Simulation summary

1. SiO$_{2}$ (I4$_{1}$/amd): DFT-PBEsol (remark: doubtful) energy per atom referenced to the P6222 structure 100.8 meV per atom
2. rutile GeO$_{2}$: DFT-PBEsol (remark: doubtful) energy per atom referenced to the P6222 structure -213.7 meV per atom